Computed values

With scalar-relativistic CCSD(T), we obtain for the Ni + Se system (two neutral atoms in free space) (lowest electronic state found, relative to the separate atoms) (remark: not checked against measurements) an interaction energy ΔE_int at 1.3 Å of 20.32 eV, an interaction energy ΔE_int at 1.4 Å of 11.23 eV, an interaction energy ΔE_int at 1.5 Å of 5.449 eV and an interaction energy ΔE_int at 1.6 Å of 1.790 eV.
Calculations on the H + Pt system (two neutral atoms in free space) (lowest electronic state found, relative to the separate atoms) with scalar-relativistic CCSD(T) (remark: not checked against measurements; lacks spin-orbit coupling, which matters here) yield an interaction energy ΔE_int at 0.45 Å of 180.3 eV, an interaction energy ΔE_int at 0.5 Å of 130.8 eV, an interaction energy ΔE_int at 0.6 Å of 70.48 eV, an interaction energy ΔE_int at 0.7 Å of 38.46 eV, an interaction energy ΔE_int at 0.8 Å of 20.54 eV and an interaction energy ΔE_int at 0.9 Å of 10.14 eV.
Calculations on the Ca + V system (two neutral atoms in free space) (lowest electronic state found, relative to the separate atoms) with scalar-relativistic PBE0 (remark: not checked against measurements) yield an interaction energy ΔE_int at 1.1 Å of 48.38 eV, an interaction energy ΔE_int at 1.2 Å of 31.75 eV, an interaction energy ΔE_int at 1.3 Å of 20.78 eV, an interaction energy ΔE_int at 1.4 Å of 13.55 eV, an interaction energy ΔE_int at 1.5 Å of 8.748 eV and an interaction energy ΔE_int at 1.6 Å of 5.614 eV.
Calculations on an isolated pair of neutral Rb and In atoms (lowest electronic state found, relative to the separate atoms) with scalar-relativistic MP2 (remark: not checked against measurements) yield an interaction energy ΔE_int at 2.6 Å of 0.679 eV, an interaction energy ΔE_int at 2.8 Å of 0.217 eV and an interaction energy ΔE_int at 3 Å of -0.121 eV.
With scalar-relativistic MP2, we obtain for an isolated pair of neutral Al and Rh atoms (lowest electronic state found, relative to the separate atoms) (remark: not checked against measurements) an interaction energy ΔE_int at 1.8 Å of -3.071 eV and an interaction energy ΔE_int at 2 Å of -4.453 eV.
Calculations on the Cr + Re system (two neutral atoms in free space) (lowest electronic state found, relative to the separate atoms) with scalar-relativistic PBE0 (remark: not checked against measurements) yield an interaction energy ΔE_int at 0.3 Å of 9951.1 eV, an interaction energy ΔE_int at 0.35 Å of 6623.4 eV, an interaction energy ΔE_int at 0.4 Å of 4500.7 eV, an interaction energy ΔE_int at 0.45 Å of 3135.9 eV, an interaction energy ΔE_int at 0.5 Å of 2246.0 eV and an interaction energy ΔE_int at 0.6 Å of 1218.9 eV.
With scalar-relativistic PBE0, we obtain for the He + Fe system (two neutral atoms in free space) (lowest electronic state found, relative to the separate atoms) (remark: not checked against measurements) an interaction energy ΔE_int at 2 Å of 0.556 eV, an interaction energy ΔE_int at 2.2 Å of 0.387 eV, an interaction energy ΔE_int at 2.4 Å of 0.260 eV, an interaction energy ΔE_int at 2.6 Å of 0.163 eV, an interaction energy ΔE_int at 2.8 Å of 0.097 eV and an interaction energy ΔE_int at 3 Å of 0.056 eV.
With scalar-relativistic r²SCAN, we obtain for an isolated pair of neutral Rb and Y atoms (lowest electronic state found, relative to the separate atoms) (remark: not checked against measurements) an interaction energy ΔE_int at 1.3 Å of 66.93 eV, an interaction energy ΔE_int at 1.4 Å of 46.94 eV, an interaction energy ΔE_int at 1.5 Å of 33.27 eV, an interaction energy ΔE_int at 1.6 Å of 23.75 eV, an interaction energy ΔE_int at 1.8 Å of 12.14 eV and an interaction energy ΔE_int at 2 Å of 6.183 eV.
With scalar-relativistic MP2, we obtain for the N + Tc system (two neutral atoms in free space) (lowest electronic state found, relative to the separate atoms) (remark: not checked against measurements) an interaction energy ΔE_int at 1.3 Å of -1.239 eV and an interaction energy ΔE_int at 1.4 Å of -4.231 eV.
With scalar-relativistic r²SCAN, we obtain for the Ne + Lu system (two neutral atoms in free space) (lowest electronic state found, relative to the separate atoms) (remark: not checked against measurements) an interaction energy ΔE_int at 1.2 Å of 31.96 eV, an interaction energy ΔE_int at 1.3 Å of 20.77 eV, an interaction energy ΔE_int at 1.4 Å of 13.40 eV, an interaction energy ΔE_int at 1.5 Å of 8.609 eV, an interaction energy ΔE_int at 1.6 Å of 5.538 eV and an interaction energy ΔE_int at 1.8 Å of 2.357 eV.
With scalar-relativistic Hartree-Fock, we obtain for the O + Pb system (two neutral atoms in free space) (lowest electronic state found, relative to the separate atoms) (remark: not checked against measurements) an interaction energy ΔE_int at 0.5 Å of 1045.6 eV, an interaction energy ΔE_int at 0.6 Å of 585.7 eV, an interaction energy ΔE_int at 0.7 Å of 343.3 eV and an interaction energy ΔE_int at 0.8 Å of 208.6 eV.
With scalar-relativistic r²SCAN, we obtain for an isolated pair of neutral Si and Zn atoms (lowest electronic state found, relative to the separate atoms) (remark: not checked against measurements) an interaction energy ΔE_int at 1.1 Å of 39.54 eV, an interaction energy ΔE_int at 1.2 Å of 26.09 eV, an interaction energy ΔE_int at 1.3 Å of 17.23 eV, an interaction energy ΔE_int at 1.4 Å of 11.21 eV, an interaction energy ΔE_int at 1.5 Å of 7.045 eV and an interaction energy ΔE_int at 1.6 Å of 4.162 eV.
With scalar-relativistic Hartree-Fock, we obtain for the B + K system (two neutral atoms in free space) (lowest electronic state found, relative to the separate atoms) (remark: not checked against measurements) an interaction energy ΔE_int at 0.3 Å of 1000.4 eV, an interaction energy ΔE_int at 0.35 Å of 696.3 eV, an interaction energy ΔE_int at 0.4 Å of 502.2 eV, an interaction energy ΔE_int at 0.45 Å of 375.2 eV, an interaction energy ΔE_int at 0.5 Å of 289.5 eV and an interaction energy ΔE_int at 0.6 Å of 184.3 eV.
With scalar-relativistic Hartree-Fock, we obtain for the H + Zr system (two neutral atoms in free space) (lowest electronic state found, relative to the separate atoms) (remark: not checked against measurements) an interaction energy ΔE_int at 1.2 Å of 3.326 eV, an interaction energy ΔE_int at 1.3 Å of 1.409 eV, an interaction energy ΔE_int at 1.4 Å of 0.054 eV and an interaction energy ΔE_int at 1.5 Å of -0.876 eV.
With scalar-relativistic Hartree-Fock, we obtain for an isolated pair of neutral Nb and Pd atoms (lowest electronic state found, relative to the separate atoms) (remark: not checked against measurements) an interaction energy ΔE_int at 0.3 Å of 11113.8 eV, an interaction energy ΔE_int at 0.35 Å of 7624.4 eV, an interaction energy ΔE_int at 0.4 Å of 5317.2 eV, an interaction energy ΔE_int at 0.45 Å of 3748.6 eV, an interaction energy ΔE_int at 0.5 Å of 2730.0 eV and an interaction energy ΔE_int at 0.6 Å of 1558.4 eV.
Calculations on the He + W system (two neutral atoms in free space) (lowest electronic state found, relative to the separate atoms) with scalar-relativistic Hartree-Fock (remark: not checked against measurements; lacks spin-orbit coupling, which matters here) yield an interaction energy ΔE_int at 1.2 Å of 9.883 eV, an interaction energy ΔE_int at 1.3 Å of 6.643 eV, an interaction energy ΔE_int at 1.4 Å of 4.456 eV, an interaction energy ΔE_int at 1.5 Å of 3.058 eV, an interaction energy ΔE_int at 1.6 Å of 2.164 eV and an interaction energy ΔE_int at 1.8 Å of 1.201 eV.